Relaxed structures from a DFT study of these cases:
- tricarbonyl(trimethylenemethane)ruthenium adsorbed on a full inhibitor layer of (dimethylamino)trimethylsilane (bound by SiMe3(NMe2) + H* → SiC3H9* + C2H7N; 2.8 per nm²) on hydroxylated wurtzite ZnO(0001), with 5.6 bridging OH per nm²
- the reaction Ru(tmm)(CO)3 → RuC7H6O3* (in which the surface's O-H bond parts; Ru(tmm)(CO)3 = tricarbonyl(trimethylenemethane)ruthenium) at a full inhibitor layer of (dimethylamino)trimethylsilane (bound by SiMe3(NMe2) + H* → SiC3H9* + C2H7N; 2.8 per nm²) on hydroxylated wurtzite ZnO(0001), with 5.6 bridging OH per nm²
- the reaction Ru(tmm)(CO)3 → Ru(tmm)(CO)2* + CO (Ru(tmm)(CO)3 = tricarbonyl(trimethylenemethane)ruthenium) at a full inhibitor layer of (dimethylamino)trimethylsilane (bound by SiMe3(NMe2) + H* → SiC3H9* + C2H7N; 2.8 per nm²) on hydroxylated wurtzite ZnO(0001), with 5.6 bridging OH per nm²
- tricarbonyl(trimethylenemethane)ruthenium adsorbed on a full inhibitor layer of (dimethylamino)trimethylsilane (bound by SiMe3(NMe2) + H* → SiC3H9* + C2H7N; 2.8 per nm²), less one molecule per cell, on hydroxylated wurtzite ZnO(0001), with 5.6 bridging OH per nm²
- the reaction Ru(tmm)(CO)3 → RuC7H6O3* (in which the surface's O-H bond parts; Ru(tmm)(CO)3 = tricarbonyl(trimethylenemethane)ruthenium) at a full inhibitor layer of (dimethylamino)trimethylsilane (bound by SiMe3(NMe2) + H* → SiC3H9* + C2H7N; 2.8 per nm²), less one molecule per cell, on hydroxylated wurtzite ZnO(0001), with 5.6 bridging OH per nm²
- the reaction Ru(tmm)(CO)3 → Ru(tmm)(CO)2* + CO (Ru(tmm)(CO)3 = tricarbonyl(trimethylenemethane)ruthenium) at a full inhibitor layer of (dimethylamino)trimethylsilane (bound by SiMe3(NMe2) + H* → SiC3H9* + C2H7N; 2.8 per nm²), less one molecule per cell, on hydroxylated wurtzite ZnO(0001), with 5.6 bridging OH per nm²

They can include metastable forms and reference structures, such as a clean host or a free molecule. Learned potentials proposed many of the starting structures, and made any amorphous part.

A slab (C19H54O75RuSi4Zn64), relaxed in r2SCAN+rVV10 with the first 72 atoms held:
217
Lattice="12.9027 0 0 -6.4513 11.174 0 0 0 32.5" pbc="T T F"
H -0.041 1.796 6
H 6.411 1.796 6
H -1.653 4.59 6
H 4.798 4.59 6
H -3.266 7.383 6
H 3.185 7.383 6
H -4.879 10.177 6
H 1.572 10.177 6
O -0.044 1.796 6.964
O 3.194 1.811 6.997
O 6.407 1.796 6.964
O 9.645 1.811 6.997
O -1.657 4.589 6.964
O 1.581 4.605 6.997
O 4.794 4.589 6.964
O 8.033 4.605 6.997
O -3.27 7.383 6.964
O -0.032 7.398 6.997
O 3.182 7.383 6.964
O 6.42 7.398 6.997
O -4.883 10.176 6.964
O -1.644 10.192 6.997
O 1.569 10.176 6.964
O 4.807 10.192 6.997
Zn 4.696 0.817 7.592
Zn 11.148 0.817 7.592
Zn 1.662 0.919 7.625
Zn 8.113 0.919 7.625
Zn 3.084 3.61 7.592
Zn 9.535 3.61 7.592
Zn 0.049 3.712 7.625
Zn 6.5 3.712 7.625
Zn 1.471 6.404 7.592
Zn 7.922 6.404 7.592
Zn -1.564 6.506 7.625
Zn 4.887 6.506 7.625
Zn -0.142 9.197 7.592
Zn 6.309 9.197 7.592
Zn -3.177 9.299 7.625
Zn 3.275 9.299 7.625
O 1.54 0.836 9.559
O 7.991 0.836 9.559
O 4.808 0.884 9.586
O 11.26 0.884 9.586
O -0.073 3.629 9.559
O 6.379 3.629 9.559
O 3.196 3.677 9.586
O 9.647 3.677 9.586
O -1.686 6.423 9.559
O 4.766 6.423 9.559
O 1.583 6.471 9.586
O 8.034 6.471 9.586
O -3.298 9.216 9.559
O 3.153 9.216 9.559
O -0.03 9.264 9.586
O 6.421 9.264 9.586
Zn 3.163 1.796 10.166
Zn 9.615 1.796 10.166
Zn 1.551 4.59 10.166
Zn 8.002 4.59 10.166
Zn -0.062 7.383 10.166
Zn 6.389 7.383 10.166
Zn -1.675 10.177 10.166
Zn 4.776 10.177 10.166
Zn -0.034 1.787 10.272
Zn 6.417 1.787 10.272
Zn -1.647 4.58 10.272
Zn 4.804 4.58 10.272
Zn -3.26 7.374 10.272
Zn 3.191 7.374 10.272
Zn -4.873 10.168 10.272
Zn 1.578 10.168 10.272
O 3.124 1.763 12.124
O 9.576 1.765 12.123
O 1.5 4.551 12.131
O 7.951 4.552 12.13
O -0.102 7.349 12.123
O 6.347 7.349 12.124
O -1.726 10.137 12.132
O 4.724 10.138 12.132
O -0.022 1.812 12.231
O 6.428 1.812 12.231
O -1.628 4.6 12.23
O 4.822 4.601 12.23
O -3.247 7.398 12.232
O 3.203 7.399 12.232
O -4.855 10.186 12.23
O 1.597 10.187 12.23
Zn 4.77 0.849 12.676
Zn 11.222 0.85 12.676
Zn 3.157 3.648 12.671
Zn 9.609 3.65 12.671
Zn 1.545 6.437 12.679
Zn 7.995 6.438 12.676
Zn -0.068 9.233 12.671
Zn 6.382 9.234 12.672
Zn 1.563 0.859 12.947
Zn 8.014 0.861 12.944
Zn -1.662 6.447 12.95
Zn -0.057 3.651 12.972
Zn 6.394 3.651 12.971
Zn 4.787 6.447 12.95
Zn -3.284 9.235 12.973
Zn 3.168 9.237 12.973
O 4.755 0.828 14.604
O 11.207 0.833 14.605
O 3.143 3.635 14.595
O 9.595 3.64 14.596
O 1.53 6.416 14.606
O 7.979 6.42 14.603
O -0.078 9.217 14.596
O 6.368 9.221 14.596
O 1.583 0.878 14.941
O 8.036 0.883 14.935
O -1.642 6.465 14.943
O 4.804 6.465 14.945
O -0.05 3.655 15.001
O 6.401 3.658 14.999
O -3.278 9.24 15.006
O 3.173 9.244 15.004
Zn 3.242 1.83 15.29
Zn 9.693 1.834 15.289
Zn 1.627 4.611 15.311
Zn 8.077 4.615 15.308
Zn 0.017 7.414 15.301
Zn 6.463 7.415 15.295
Zn -1.595 10.195 15.302
Zn 4.852 10.2 15.307
Zn 6.257 1.7 15.548
Zn -0.194 1.699 15.551
Zn -1.818 4.507 15.577
Zn 4.631 4.505 15.577
Zn -3.423 7.282 15.557
Zn 3.026 7.285 15.561
Zn -5.046 10.093 15.572
Zn 1.409 10.097 15.57
O 3.016 5.403 16.669
O 9.47 5.415 16.664
O -0.196 10.995 16.656
O 6.246 10.997 16.662
O 4.511 2.569 16.774
O 10.958 2.574 16.779
O 1.281 8.139 16.787
O 7.719 8.138 16.784
H 2.934 5.265 17.616
H 9.386 5.284 17.612
H 6.153 10.85 17.607
H -0.272 10.856 17.604
H -2.625 10.883 17.666
H 8.731 0.631 17.77
H 7.056 5.259 17.843
H 5.524 6.141 17.844
H 3.782 10.876 17.809
H 2.295 0.565 17.884
H 0.577 5.28 17.858
H -0.934 6.196 17.852
C 3.31 0.45 18.285
C 9.681 0.506 18.306
Si 4.206 2.108 18.311
Si 10.63 2.132 18.317
C 6.495 6.051 18.348
Si 0.972 7.719 18.337
Si 7.39 7.709 18.325
C 0.032 6.085 18.362
H 2.131 3.457 18.646
H 5.31 9.064 18.572
H 8.597 3.538 18.675
H -1.071 9.123 18.661
H 0.076 1.401 18.829
H 6.568 1.429 18.83
H 3.329 7.018 18.845
H -3.181 6.994 18.929
C 3.06 3.299 19.203
C 9.538 3.371 19.208
C 6.219 8.914 19.163
C -0.136 8.963 19.206
H 3.218 0.029 19.29
H 9.442 0.168 19.318
C -0.694 2 19.324
C 5.785 2.018 19.314
H 10.043 4.332 19.343
C 2.555 7.615 19.334
C -3.942 7.66 19.346
H 0.366 9.927 19.339
H 6.686 9.887 19.346
H 3.536 4.27 19.375
H 6.297 5.717 19.372
H -0.179 5.754 19.383
H -3.503 8.662 19.379
H -0.272 2.996 19.486
H 6.185 3.027 19.456
H 2.966 8.619 19.479
H 5.904 8.525 20.135
H 2.783 2.9 20.184
H 9.277 3.002 20.204
H -0.405 8.603 20.204
H -0.892 1.559 20.304
H 5.61 1.593 20.306
H 2.38 7.19 20.327
H -4.137 7.345 20.375
H 1.278 0.414 20.776
H -4.032 10.242 21.303
O 4.147 10.705 21.638
C -4.712 11.037 21.586
C 5.128 10.599 22.22
H 0.417 2.015 22.424
C 1.931 0.52 22.841
O 7.101 7.431 22.792
C 6.953 8.553 22.964
C 0.894 1.435 23.205
Ru 6.761 10.439 23.201
H -3.346 10.066 23.662
C -4.049 10.855 23.898
H 0.914 1.883 24.19
H 2.457 0.085 24.901
C 5.956 10.394 24.936
O 5.501 10.394 25.986

A slab (C19H54O75RuSi4Zn64), relaxed in r2SCAN+rVV10 with the first 72 atoms held:
217
Lattice="12.9027 0 0 -6.4513 11.174 0 0 0 32.5" pbc="T T F"
H -0.041 1.796 6
H 6.411 1.796 6
H -1.653 4.59 6
H 4.798 4.59 6
H -3.266 7.383 6
H 3.185 7.383 6
H -4.879 10.177 6
H 1.572 10.177 6
O -0.044 1.796 6.964
O 3.194 1.811 6.997
O 6.407 1.796 6.964
O 9.645 1.811 6.997
O -1.657 4.589 6.964
O 1.581 4.605 6.997
O 4.794 4.589 6.964
O 8.033 4.605 6.997
O -3.27 7.383 6.964
O -0.032 7.398 6.997
O 3.182 7.383 6.964
O 6.42 7.398 6.997
O -4.883 10.176 6.964
O -1.644 10.192 6.997
O 1.569 10.176 6.964
O 4.807 10.192 6.997
Zn 4.696 0.817 7.592
Zn 11.148 0.817 7.592
Zn 1.662 0.919 7.625
Zn 8.113 0.919 7.625
Zn 3.084 3.61 7.592
Zn 9.535 3.61 7.592
Zn 0.049 3.712 7.625
Zn 6.5 3.712 7.625
Zn 1.471 6.404 7.592
Zn 7.922 6.404 7.592
Zn -1.564 6.506 7.625
Zn 4.887 6.506 7.625
Zn -0.142 9.197 7.592
Zn 6.309 9.197 7.592
Zn -3.177 9.299 7.625
Zn 3.275 9.299 7.625
O 1.54 0.836 9.559
O 7.991 0.836 9.559
O 4.808 0.884 9.586
O 11.26 0.884 9.586
O -0.073 3.629 9.559
O 6.379 3.629 9.559
O 3.196 3.677 9.586
O 9.647 3.677 9.586
O -1.686 6.423 9.559
O 4.766 6.423 9.559
O 1.583 6.471 9.586
O 8.034 6.471 9.586
O -3.298 9.216 9.559
O 3.153 9.216 9.559
O -0.03 9.264 9.586
O 6.421 9.264 9.586
Zn 3.163 1.796 10.166
Zn 9.615 1.796 10.166
Zn 1.551 4.59 10.166
Zn 8.002 4.59 10.166
Zn -0.062 7.383 10.166
Zn 6.389 7.383 10.166
Zn -1.675 10.177 10.166
Zn 4.776 10.177 10.166
Zn -0.034 1.787 10.272
Zn 6.417 1.787 10.272
Zn -1.647 4.58 10.272
Zn 4.804 4.58 10.272
Zn -3.26 7.374 10.272
Zn 3.191 7.374 10.272
Zn -4.873 10.168 10.272
Zn 1.578 10.168 10.272
O 3.124 1.762 12.124
O 9.574 1.764 12.124
O 1.499 4.549 12.131
O 7.952 4.552 12.131
O -0.101 7.349 12.123
O 6.348 7.35 12.124
O -1.726 10.136 12.131
O 4.725 10.139 12.132
O -0.023 1.811 12.232
O 6.429 1.812 12.231
O -1.629 4.599 12.23
O 4.821 4.601 12.23
O -3.248 7.398 12.231
O 3.203 7.4 12.231
O -4.855 10.186 12.23
O 1.596 10.188 12.23
Zn 4.771 0.848 12.674
Zn 11.22 0.85 12.678
Zn 3.157 3.647 12.671
Zn 9.608 3.648 12.674
Zn 1.545 6.435 12.676
Zn 7.995 6.438 12.676
Zn -0.068 9.233 12.671
Zn 6.382 9.235 12.673
Zn 1.562 0.859 12.946
Zn 8.014 0.862 12.949
Zn -1.663 6.447 12.947
Zn 4.787 6.449 12.949
Zn -0.058 3.649 12.973
Zn 6.394 3.651 12.97
Zn -3.283 9.236 12.973
Zn 3.168 9.238 12.972
O 4.759 0.824 14.602
O 11.205 0.833 14.606
O 3.146 3.631 14.596
O 9.596 3.635 14.599
O 1.532 6.413 14.604
O 7.978 6.42 14.604
O -0.078 9.217 14.596
O 6.368 9.223 14.597
O 1.583 0.877 14.94
O 8.032 0.882 14.943
O -1.643 6.465 14.939
O 4.805 6.468 14.943
O -0.052 3.653 15.005
O 6.399 3.659 14.998
O -3.278 9.24 15.003
O 3.173 9.245 15.002
Zn 3.245 1.824 15.285
Zn 9.691 1.83 15.3
Zn 1.628 4.607 15.309
Zn 8.078 4.614 15.307
Zn 0.019 7.412 15.291
Zn 6.464 7.417 15.297
Zn -1.596 10.193 15.307
Zn 4.852 10.2 15.309
Zn -0.195 1.696 15.555
Zn 6.253 1.699 15.554
Zn -1.819 4.508 15.573
Zn 4.634 4.509 15.568
Zn -3.423 7.284 15.554
Zn 3.026 7.285 15.558
Zn -5.045 10.093 15.574
Zn 1.408 10.095 15.572
O 3.02 5.4 16.662
O 9.47 5.413 16.661
O -0.202 10.985 16.662
O 6.244 10.999 16.663
O 4.525 2.549 16.773
O 10.951 2.559 16.79
O 1.292 8.138 16.784
O 7.724 8.146 16.785
H 2.937 5.264 17.61
H 9.388 5.284 17.609
H -0.282 10.84 17.609
H 6.161 10.862 17.61
H -0.952 6.204 17.749
H -2.648 10.853 17.743
H 2.286 0.583 17.817
H 0.544 5.264 17.801
H 7.038 5.276 17.837
H 5.519 6.179 17.841
H 8.747 0.604 17.863
H 3.813 10.875 17.86
C 3.268 0.459 18.294
Si 4.197 2.098 18.308
Si 10.643 2.14 18.338
C -0.008 6.072 18.293
C 6.488 6.073 18.347
Si 0.956 7.69 18.319
Si 7.41 7.717 18.33
C 9.716 0.5 18.368
H 2.15 3.501 18.589
H 5.35 9.09 18.643
H 8.599 3.541 18.664
H -1.076 9.107 18.661
H 6.553 1.42 18.831
H 0.072 1.379 18.92
H -3.133 7.028 18.851
H 3.301 6.956 18.85
C 3.059 3.319 19.17
C 9.534 3.381 19.209
C -0.141 8.933 19.202
C 6.284 8.946 19.195
H 3.087 0.083 19.305
C 5.764 1.989 19.329
C -0.678 2.052 19.342
H 10.035 4.345 19.342
H -0.26 5.734 19.302
C 2.521 7.542 19.341
C -3.911 7.628 19.332
H 0.369 9.892 19.344
H 6.771 9.916 19.332
H 9.513 0.164 19.389
H -0.228 3.048 19.393
H 3.554 4.276 19.365
H 6.283 5.734 19.368
H 6.158 2.994 19.512
H 2.937 8.538 19.523
H -3.505 8.635 19.463
H 2.74 2.919 20.137
H 9.263 3.02 20.206
H -0.413 8.564 20.195
H 6.014 8.584 20.191
H 5.583 1.529 20.305
H 2.321 7.086 20.315
H -4.086 7.213 20.329
H -0.879 1.728 20.368
O 1.509 0.155 21.44
O 0.469 4.725 21.613
C 1.628 1.081 22.101
C 0.984 3.896 22.209
O 4.698 3.28 22.592
C 3.614 3.006 22.832
Ru 1.813 2.56 23.3
H -0.317 1.077 24.492
C 0.034 2.097 24.583
H -0.728 2.867 24.568
H 1.96 0.31 25.054
C 2.261 1.347 25.131
C 1.721 3.696 25.23
H 0.997 4.501 25.23
C 1.251 2.347 25.291
H 3.244 1.528 25.546
H 2.693 3.929 25.647

A slab (C19H54O75RuSi4Zn64), relaxed in r2SCAN+rVV10 with the first 72 atoms held:
217
Lattice="12.9027 0 0 -6.4513 11.174 0 0 0 32.5" pbc="T T F"
H -0.041 1.796 6
H 6.411 1.796 6
H -1.653 4.59 6
H 4.798 4.59 6
H -3.266 7.383 6
H 3.185 7.383 6
H -4.879 10.177 6
H 1.572 10.177 6
O -0.044 1.796 6.964
O 3.194 1.811 6.997
O 6.407 1.796 6.964
O 9.645 1.811 6.997
O -1.657 4.589 6.964
O 1.581 4.605 6.997
O 4.794 4.589 6.964
O 8.033 4.605 6.997
O -3.27 7.383 6.964
O -0.032 7.398 6.997
O 3.182 7.383 6.964
O 6.42 7.398 6.997
O -4.883 10.176 6.964
O -1.644 10.192 6.997
O 1.569 10.176 6.964
O 4.807 10.192 6.997
Zn 4.696 0.817 7.592
Zn 11.148 0.817 7.592
Zn 1.662 0.919 7.625
Zn 8.113 0.919 7.625
Zn 3.084 3.61 7.592
Zn 9.535 3.61 7.592
Zn 0.049 3.712 7.625
Zn 6.5 3.712 7.625
Zn 1.471 6.404 7.592
Zn 7.922 6.404 7.592
Zn -1.564 6.506 7.625
Zn 4.887 6.506 7.625
Zn -0.142 9.197 7.592
Zn 6.309 9.197 7.592
Zn -3.177 9.299 7.625
Zn 3.275 9.299 7.625
O 1.54 0.836 9.559
O 7.991 0.836 9.559
O 4.808 0.884 9.586
O 11.26 0.884 9.586
O -0.073 3.629 9.559
O 6.379 3.629 9.559
O 3.196 3.677 9.586
O 9.647 3.677 9.586
O -1.686 6.423 9.559
O 4.766 6.423 9.559
O 1.583 6.471 9.586
O 8.034 6.471 9.586
O -3.298 9.216 9.559
O 3.153 9.216 9.559
O -0.03 9.264 9.586
O 6.421 9.264 9.586
Zn 3.163 1.796 10.166
Zn 9.615 1.796 10.166
Zn 1.551 4.59 10.166
Zn 8.002 4.59 10.166
Zn -0.062 7.383 10.166
Zn 6.389 7.383 10.166
Zn -1.675 10.177 10.166
Zn 4.776 10.177 10.166
Zn -0.034 1.787 10.272
Zn 6.417 1.787 10.272
Zn -1.647 4.58 10.272
Zn 4.804 4.58 10.272
Zn -3.26 7.374 10.272
Zn 3.191 7.374 10.272
Zn -4.873 10.168 10.272
Zn 1.578 10.168 10.272
O 3.123 1.766 12.124
O 9.577 1.764 12.124
O 1.499 4.555 12.131
O 7.952 4.551 12.131
O 6.349 7.349 12.124
O -0.103 7.352 12.124
O -1.727 10.141 12.132
O 4.725 10.138 12.132
O -0.022 1.814 12.231
O 6.431 1.81 12.232
O -1.629 4.602 12.23
O 4.824 4.597 12.229
O -3.247 7.4 12.232
O 3.206 7.397 12.233
O -4.855 10.188 12.23
O 1.599 10.184 12.229
Zn 4.769 0.853 12.676
Zn 11.223 0.85 12.676
Zn 9.61 3.649 12.672
Zn 3.156 3.651 12.67
Zn 1.543 6.441 12.678
Zn 7.997 6.437 12.675
Zn -0.069 9.237 12.671
Zn 6.383 9.234 12.67
Zn 1.562 0.862 12.948
Zn 8.017 0.857 12.945
Zn -1.662 6.449 12.95
Zn 4.79 6.443 12.949
Zn 6.396 3.649 12.971
Zn -0.057 3.653 12.972
Zn -3.284 9.238 12.972
Zn 3.17 9.235 12.973
O 4.751 0.841 14.605
O 11.21 0.831 14.604
O 3.137 3.646 14.594
O 9.598 3.637 14.597
O 1.525 6.43 14.607
O 7.983 6.417 14.602
O -0.085 9.229 14.595
O 6.37 9.219 14.595
O 1.581 0.882 14.942
O 8.043 0.873 14.937
O -1.643 6.469 14.943
O 4.812 6.455 14.943
O -0.051 3.66 15.001
O 6.405 3.651 15
O -3.28 9.245 15.004
O 3.178 9.237 15.004
Zn 3.236 1.84 15.291
Zn 9.696 1.831 15.29
Zn 1.622 4.622 15.309
Zn 8.079 4.613 15.307
Zn 0.011 7.426 15.301
Zn 6.466 7.413 15.291
Zn -1.601 10.206 15.302
Zn 4.853 10.199 15.306
Zn 6.265 1.697 15.541
Zn -0.196 1.703 15.553
Zn -1.818 4.51 15.575
Zn 4.631 4.499 15.583
Zn -3.424 7.286 15.556
Zn 3.035 7.282 15.551
Zn -5.046 10.096 15.57
Zn 1.407 10.09 15.579
O 3.007 5.424 16.667
O 9.472 5.414 16.664
O -0.208 11.014 16.656
O 6.245 10.996 16.661
O 4.493 2.599 16.774
O 10.967 2.571 16.78
O 7.727 8.139 16.778
O 1.263 8.175 16.787
H 2.92 5.302 17.616
H 9.392 5.279 17.612
H 6.154 10.846 17.606
H -0.29 10.888 17.605
H -2.628 10.915 17.708
H 8.735 0.644 17.772
H 7.066 5.265 17.842
H 3.78 10.881 17.824
H 2.293 0.608 17.886
H 0.577 5.321 17.867
H 5.534 6.146 17.852
H -0.935 6.233 17.868
C 3.3 0.494 18.306
C 9.681 0.516 18.314
Si 4.202 2.148 18.317
Si 10.64 2.136 18.321
Si 7.402 7.714 18.322
Si 0.971 7.759 18.34
C 0.033 6.124 18.374
C 6.508 6.056 18.351
H 5.325 9.072 18.566
H 2.135 3.504 18.676
H 8.614 3.553 18.689
H -1.069 9.16 18.7
H 6.562 1.449 18.822
H 3.331 7.049 18.826
H 0.071 1.365 18.856
H -3.163 7.011 18.912
C 3.074 3.352 19.216
C 9.561 3.387 19.212
C 6.234 8.923 19.157
C -0.121 9.007 19.224
H 3.188 0.09 19.316
H 9.434 0.185 19.326
C -0.683 2 19.327
C 5.793 2.059 19.301
H 10.072 4.347 19.332
C -3.924 7.671 19.335
C 2.567 7.656 19.318
H 6.703 9.895 19.338
H 0.383 9.972 19.336
H -0.239 2.993 19.449
H 6.207 3.066 19.413
H 3.556 4.323 19.367
H 6.316 5.723 19.376
H -0.173 5.792 19.396
H -3.491 8.676 19.366
H 2.984 8.659 19.444
H 5.918 8.536 20.13
H 2.816 2.966 20.208
H 9.311 3.028 20.215
H -0.364 8.655 20.231
H -0.89 1.604 20.325
H 5.626 1.661 20.307
H 2.403 7.244 20.318
H -4.11 7.354 20.365
H 1.27 0.439 20.86
H -4.044 10.242 21.324
O 4.136 10.692 21.625
C -4.728 11.019 21.644
C 5.107 10.549 22.215
H 0.387 1.945 22.588
O 7.069 7.344 22.66
C 1.9 0.432 22.936
C 6.92 8.458 22.88
Ru 6.727 10.332 23.208
C 0.855 1.322 23.339
H -3.385 9.934 23.678
C -4.092 10.708 23.949
H 0.864 1.714 24.348
C 5.896 10.189 24.927
H -4.049 11.054 24.974
O 5.426 10.128 25.967

A slab (C12H48O72Si4Zn64), relaxed in r2SCAN+rVV10 with the first 72 atoms held:
200
Lattice="12.9027 0 0 -6.4513 11.174 0 0 0 27.5" pbc="T T F"
H -0.041 1.796 6
H 6.411 1.796 6
H -1.653 4.59 6
H 4.798 4.59 6
H -3.266 7.383 6
H 3.185 7.383 6
H -4.879 10.177 6
H 1.572 10.177 6
O -0.044 1.796 6.964
O 3.194 1.811 6.997
O 6.407 1.796 6.964
O 9.645 1.811 6.997
O -1.657 4.589 6.964
O 1.581 4.605 6.997
O 4.794 4.589 6.964
O 8.033 4.605 6.997
O -3.27 7.383 6.964
O -0.032 7.398 6.997
O 3.182 7.383 6.964
O 6.42 7.398 6.997
O -4.883 10.176 6.964
O -1.644 10.192 6.997
O 1.569 10.176 6.964
O 4.807 10.192 6.997
Zn 4.696 0.817 7.592
Zn 11.148 0.817 7.592
Zn 1.662 0.919 7.625
Zn 8.113 0.919 7.625
Zn 3.084 3.61 7.592
Zn 9.535 3.61 7.592
Zn 0.049 3.712 7.625
Zn 6.5 3.712 7.625
Zn 1.471 6.404 7.592
Zn 7.922 6.404 7.592
Zn -1.564 6.506 7.625
Zn 4.887 6.506 7.625
Zn -0.142 9.197 7.592
Zn 6.309 9.197 7.592
Zn -3.177 9.299 7.625
Zn 3.275 9.299 7.625
O 1.54 0.836 9.559
O 7.991 0.836 9.559
O 4.808 0.884 9.586
O 11.26 0.884 9.586
O -0.073 3.629 9.559
O 6.379 3.629 9.559
O 3.196 3.677 9.586
O 9.647 3.677 9.586
O -1.686 6.423 9.559
O 4.766 6.423 9.559
O 1.583 6.471 9.586
O 8.034 6.471 9.586
O -3.298 9.216 9.559
O 3.153 9.216 9.559
O -0.03 9.264 9.586
O 6.421 9.264 9.586
Zn 3.163 1.796 10.166
Zn 9.615 1.796 10.166
Zn 1.551 4.59 10.166
Zn 8.002 4.59 10.166
Zn -0.062 7.383 10.166
Zn 6.389 7.383 10.166
Zn -1.675 10.177 10.166
Zn 4.776 10.177 10.166
Zn -0.034 1.787 10.272
Zn 6.417 1.787 10.272
Zn -1.647 4.58 10.272
Zn 4.804 4.58 10.272
Zn -3.26 7.374 10.272
Zn 3.191 7.374 10.272
Zn -4.873 10.168 10.272
Zn 1.578 10.168 10.272
O 3.122 1.764 12.126
O 9.574 1.766 12.122
O 1.495 4.541 12.134
O 7.956 4.558 12.128
O -0.102 7.349 12.122
O 6.346 7.353 12.126
O -1.719 10.142 12.128
O 4.719 10.131 12.134
O -0.021 1.807 12.234
O 6.427 1.816 12.227
O -1.625 4.597 12.23
O 4.815 4.602 12.235
O -3.247 7.398 12.227
O 3.203 7.398 12.233
O -4.859 10.185 12.234
O 1.599 10.187 12.231
Zn 11.219 0.846 12.67
Zn 4.771 0.853 12.675
Zn 3.153 3.645 12.681
Zn 9.61 3.65 12.671
Zn 1.544 6.431 12.67
Zn 7.995 6.443 12.676
Zn -0.066 9.233 12.672
Zn 6.377 9.235 12.681
Zn 8.011 0.864 12.94
Zn -1.664 6.445 12.942
Zn 1.565 0.86 12.953
Zn -0.062 3.642 12.981
Zn 6.4 3.655 12.959
Zn 4.787 6.452 12.954
Zn -3.275 9.238 12.959
Zn 3.162 9.232 12.982
O 4.759 0.836 14.601
O 11.197 0.826 14.595
O 3.134 3.628 14.613
O 9.599 3.639 14.595
O 1.526 6.402 14.593
O 7.978 6.434 14.602
O -0.071 9.215 14.597
O 6.354 9.226 14.612
O 8.023 0.888 14.929
O -1.648 6.463 14.931
O 1.592 0.871 14.953
O -0.069 3.637 15.023
O 6.414 3.671 14.978
O 4.811 6.47 14.954
O -3.256 9.249 14.978
O 3.152 9.232 15.025
Zn 3.253 1.823 15.311
Zn 9.684 1.829 15.285
Zn 1.61 4.605 15.314
Zn 8.083 4.626 15.305
Zn 0.012 7.405 15.287
Zn 6.472 7.421 15.311
Zn -1.587 10.203 15.305
Zn 4.831 10.201 15.315
Zn 4.645 4.514 15.529
Zn -5.03 10.093 15.534
Zn -0.212 1.681 15.574
Zn 6.254 1.709 15.561
Zn -1.826 4.511 15.572
Zn -3.418 7.292 15.556
Zn 3.005 7.271 15.584
Zn 1.401 10.11 15.56
O 3.002 5.417 16.668
O 9.467 5.415 16.652
O -0.2 10.988 16.651
O 6.217 11.021 16.669
O 10.897 2.494 16.814
O 4.594 2.567 16.756
O 1.235 8.046 16.818
O 7.806 8.179 16.756
H 9.349 5.331 17.601
H 2.897 5.388 17.622
H -0.31 10.891 17.6
H 6.102 11.003 17.622
H 8.556 0.487 17.71
H 0.404 5.147 17.672
H -1.117 6.047 17.705
H 3.629 10.768 17.664
H 1.975 1.759 18.072
H 5.183 7.363 18.069
C 9.525 0.363 18.21
H 1.907 3.512 18.176
C -0.152 5.92 18.211
H 5.114 9.116 18.176
Si 10.426 2.017 18.303
Si 0.755 7.571 18.304
H -1.313 8.956 18.344
Si 4.262 2.653 18.355
H 8.355 3.394 18.359
Si 7.47 8.258 18.355
H 4.912 5.078 18.482
H -4.798 10.684 18.508
C 2.4 2.628 18.587
C 5.608 8.232 18.585
H 4.538 0.251 18.968
H 7.741 5.851 18.952
C -0.495 8.758 19.045
C 9.177 3.197 19.055
C 5.038 4.19 19.105
C -4.652 9.787 19.113
H -0.299 1.144 19.242
H 6.047 1.155 19.225
H 6.113 4.034 19.237
H -0.364 5.53 19.212
H -3.652 6.751 19.223
H -3.573 9.636 19.216
H 2.869 11.142 19.21
C 4.957 1.2 19.31
H 9.626 4.155 19.334
H 2.926 6.7 19.257
C 8.159 6.798 19.302
H -0.045 9.715 19.324
C -1.04 1.905 19.498
H -0.509 2.861 19.532
C 2.184 7.46 19.508
H 2.713 8.416 19.546
H 2.113 2.545 19.639
H 5.321 8.147 19.637
H 8.741 2.771 19.964
H -0.938 8.337 19.953
H 4.625 4.415 20.093
H -5.044 9.992 20.113
H 4.718 1.292 20.374
H 7.916 6.882 20.366
H 11.504 1.687 20.508
H 1.818 7.242 20.515
